Crystal; Space group; System; Theory; Nearest-neighbour Ba–C distance, charge state +2 [Å]; off-center distance of the Ba dopant, charge state +2 [Å]; Nearest-neighbour Ba–C distance, charge state +1 [Å]; off-center distance of the Ba dopant, charge state +1 [Å]; Nearest-neighbour Ba–C distance, charge state 0 [Å]; off-center distance of the Ba dopant, charge state 0 [Å]
4H-SiC; P63mc; Ba on Si's site, on the 2a site with 4 C neighbours at a mean 1.88 Å; HSE; 2.39; 0.01; 2.38; 0.11; 2.37; 0.15